{"formula": "amorphous SiO2 with 4.1 F atoms/nm²", "case": "Hf atom (bonded to 3 N and 5 C, and to O of the surface) of intact adsorbed HfCp(NMe2)3, coverage 0.69 per nm²", "xc": "r2SCAN+rVV10", "remark": "one small patch, and a learned potential made the glass; the surface is metastable, as it has a lower form", "shortest bond length Hf-N [Å]": 2.03, "longest bond length Hf-N [Å]": 2.37, "shortest bond length Hf-C [Å]": 2.47, "longest bond length Hf-C [Å]": 2.54, "bond length Hf-O (to the surface) [Å]": 2.27, "height above the adsorbate-free surface's top heavy atom [Å]": 1.6}